wurtzite AlN with Ca on 25% of the cation sites and Ti on 25% of the cation sites, stress-free, one quasi-random Al24Ca12Ti12N48 cell; r²SCAN+rVV10; effective coordination number of aluminum 3.9; mean bond length around Al 1.908 Å; effective coordination number of calcium 4.1; mean bond length around Ca 2.310 Å; effective coordination number of titanium 3.7; mean bond length around Ti 1.916 Å
Ge-doped wurtzite Al₀.₆₇Sc₀.₃₃N with Ge on 12.5% of cation sites and charge-compensating vacancies on 4.17% of cation sites, stress-free, one quasi-random Al24Sc16Ge6N48 cell; r²SCAN+rVV10; effective coordination number of aluminum 3.9; mean bond length around Al 1.903 Å; effective coordination number of scandium 4.0; mean bond length around Sc 2.079 Å; effective coordination number of germanium 3.9; mean bond length around Ge 1.876 Å
wurtzite-structure AlN containing 8.33 at.% indium and 8.33 at.% lanthanum relative to total cations, stress-free, one quasi-random Al40In4La4N48 cell; r²SCAN+rVV10; effective coordination number of aluminum 4.0; mean bond length around Al 1.907 Å; effective coordination number of indium 4.0; mean bond length around In 2.133 Å; effective coordination number of lanthanum 4.0; mean bond length around La 2.310 Å
wurtzite AlN with Zn on 8.33% of the cation sites and Ti on 8.33% of the cation sites, (0001) film at +2% biaxial strain, one quasi-random Al40Zn4Ti4N48 cell; r²SCAN+rVV10; effective coordination number of aluminum 4.0; mean bond length around Al 1.907 Å; effective coordination number of zinc 4.0; mean bond length around Zn 2.049 Å; effective coordination number of titanium 3.9; mean bond length around Ti 1.939 Å
Y-doped wurtzite Al₀.₇₅Sc₀.₂₅N with Y on 16.7% of cation sites, (0001) film at 0% biaxial strain, one quasi-random Al28Sc12Y8N48 cell; r²SCAN+rVV10; effective coordination number of aluminum 3.9; mean bond length around Al 1.917 Å; effective coordination number of yttrium 4.1; mean bond length around Y 2.218 Å; effective coordination number of scandium 4.0; mean bond length around Sc 2.096 Å
Sc-substituted AlN in the layered hexagonal phase, kept flat, with Sc at 45.8% cation-site occupancy, stress-free, one quasi-random Al26Sc22N48 cell; r²SCAN+rVV10; effective coordination number of aluminum 4.5; mean bond length around Al 1.986 Å; effective coordination number of scandium 4.8; mean bond length around Sc 2.120 Å; effective coordination number of nitrogen 4.6; mean bond length around N 2.040 Å
polar orthorhombic ZrO₂ whose cation sites are 3.12% Al and 3.12% Sc, with 1.56% of the O sites vacant to compensate, stress-free, one quasi-random Zr30AlScO63 cell; r²SCAN+rVV10; effective coordination number of aluminum 4.2; mean bond length around Al 1.864 Å; effective coordination number of zirconium 6.6; mean bond length around Zr 2.141 Å; effective coordination number of scandium 6.5; mean bond length around Sc 2.141 Å
Er-doped wurtzite AlN with Er on 25% of cation sites, stress-free, one quasi-random Al36Er12N48 cell; r²SCAN+rVV10; effective coordination number of aluminum 4.0; mean bond length around Al 1.912 Å; effective coordination number of erbium 4.0; mean bond length around Er 2.204 Å; effective coordination number of nitrogen 3.6; mean bond length around N 1.942 Å
wurtzite Al0.75Sc0.25N with Hf on 4.17% of the cation sites and C on 4.17% of the anion sites, stress-free, one quasi-random Al34Sc12Hf2C2N46 cell; r²SCAN+rVV10; effective coordination number of aluminum 4.0; mean bond length around Al 1.909 Å; effective coordination number of scandium 4.0; mean bond length around Sc 2.082 Å; effective coordination number of hafnium 4.0; mean bond length around Hf 2.062 Å
(Mg, O)-codoped rock-salt AlN with 2.08% of the cations replaced by Mg and 2.08% of the anions by O, stress-free, one quasi-random Al47MgN47O cell; r²SCAN+rVV10; effective coordination number of aluminum 6.0; mean bond length around Al 2.017 Å; effective coordination number of magnesium 6.0; mean bond length around Mg 2.086 Å; effective coordination number of nitrogen 6.0; mean bond length around N 2.018 Å
Al-doped antipolar orthorhombic Pbca HfO₂ with 6.25% Al on the cation sites and 1.56% charge-compensating O vacancies on the O sites, clamped to the polar phase's (001) plane at -3% biaxial strain, in its own lowest orientation, one quasi-random Hf30Al2O63 cell; r²SCAN+rVV10; effective coordination number of aluminum 5.7; mean bond length around Al 1.957 Å; effective coordination number of hafnium 6.7; mean bond length around Hf 2.120 Å; effective coordination number of oxygen 3.4; mean bond length around O 2.107 Å
tetragonal (P42/nmc) Hf0.5Zr0.5O2 with Al on 6.25% of the cation sites, Ga on 6.25% of the cation sites and compensating vacancies on 3.12% of the O sites, stress-free, one quasi-random Hf14Zr14Al2Ga2O62 cell; r²SCAN+rVV10 (remark: the tetragonal cell is distorted, and is tetragonal only on average); effective coordination number of aluminum 4.5; mean bond length around Al 1.841 Å; effective coordination number of hafnium 6.4; mean bond length around Hf 2.121 Å; effective coordination number of zirconium 6.6; mean bond length around Zr 2.146 Å
Zn/Zr co-substituted AlN in the layered hexagonal phase, kept flat, with cation-site fractions of 8.33% and 8.33%, respectively, stress-free, one quasi-random Al40Zn4Zr4N48 cell; r²SCAN+rVV10; effective coordination number of aluminum 4.4; mean bond length around Al 1.948 Å; effective coordination number of zinc 4.7; mean bond length around Zn 2.077 Å; effective coordination number of zirconium 4.8; mean bond length around Zr 2.086 Å
polar orthorhombic (Pca21) Hf0.5Zr0.5O2 with Al on 6.25% of the cation sites and compensating vacancies on 1.56% of the O sites, (001) film at -2% biaxial strain, one quasi-random Hf15Zr15Al2O63 cell; r²SCAN+rVV10; effective coordination number of aluminum 5.2; mean bond length around Al 1.909 Å; effective coordination number of hafnium 6.7; mean bond length around Hf 2.115 Å; effective coordination number of zirconium 6.6; mean bond length around Zr 2.122 Å
rock salt Al0.67Sc0.33N with Mg on 8.33% of the cation sites and Ti on 8.33% of the cation sites, stress-free, one quasi-random Al24Sc16Ti4Mg4N48 cell; r²SCAN+rVV10; effective coordination number of aluminum 5.8; mean bond length around Al 2.075 Å; effective coordination number of scandium 5.9; mean bond length around Sc 2.169 Å; effective coordination number of magnesium 5.9; mean bond length around Mg 2.176 Å
Sc-doped wurtzite AlN with Sc on 33.3% of cation sites, (0001) film at -2% biaxial strain, one quasi-random Al32Sc16N48 cell; r²SCAN+rVV10; effective coordination number of aluminum 4.0; mean bond length around Al 1.893 Å; effective coordination number of scandium 4.0; mean bond length around Sc 2.057 Å; effective coordination number of nitrogen 3.8; mean bond length around N 1.931 Å
Mg/Si co-substituted AlN in the layered hexagonal phase, kept flat, with cation-site fractions of 8.33% and 8.33%, respectively, stress-free, one quasi-random Al40Mg4Si4N48 cell; r²SCAN+rVV10; effective coordination number of aluminum 4.6; mean bond length around Al 1.944 Å; effective coordination number of magnesium 4.8; mean bond length around Mg 2.052 Å; effective coordination number of silicon 4.7; mean bond length around Si 1.847 Å
La-substituted AlN in the layered hexagonal phase, kept flat, with La at 16.7% cation-site occupancy, clamped to the wurtzite phase's (0001) plane at +1% biaxial strain, one quasi-random Al40La8N48 cell; r²SCAN+rVV10; effective coordination number of aluminum 3.5; mean bond length around Al 1.865 Å; effective coordination number of lanthanum 4.0; mean bond length around La 2.324 Å; effective coordination number of nitrogen 3.0; mean bond length around N 1.864 Å
layered hexagonal (held flat) AlN with Sc on 4.17% of the cation sites, stress-free, one quasi-random Al46Sc2N48 cell; r²SCAN+rVV10; effective coordination number of aluminum 4.7; mean bond length around Al 1.949 Å; effective coordination number of scandium 4.9; mean bond length around Sc 2.078 Å; effective coordination number of nitrogen 4.7; mean bond length around N 1.953 Å
wurtzite-structure AlN containing 16.7 at.% beryllium and 16.7 at.% hafnium relative to total cations, stress-free, one quasi-random Al32Be8Hf8N48 cell; r²SCAN+rVV10; effective coordination number of aluminum 4.0; mean bond length around Al 1.893 Å; effective coordination number of beryllium 3.6; mean bond length around Be 1.809 Å; effective coordination number of hafnium 4.1; mean bond length around Hf 2.042 Å
Zr-doped wurtzite Al₀.₇₅Sc₀.₂₅N with Zr on 18.8% of cation sites and charge-compensating vacancies on 6.25% of cation sites, stress-free, one quasi-random Al24Sc12Zr9N48 cell; r²SCAN+rVV10; effective coordination number of aluminum 3.9; mean bond length around Al 1.918 Å; effective coordination number of zirconium 4.5; mean bond length around Zr 2.110 Å; effective coordination number of scandium 4.3; mean bond length around Sc 2.110 Å
wurtzite AlN with Mg on 8.33% of the cation sites and Si on 8.33% of the cation sites, (0001) film at -3% biaxial strain, one quasi-random Al40Mg4Si4N48 cell; r²SCAN+rVV10; effective coordination number of aluminum 3.9; mean bond length around Al 1.857 Å; effective coordination number of magnesium 4.0; mean bond length around Mg 1.989 Å; effective coordination number of silicon 4.0; mean bond length around Si 1.758 Å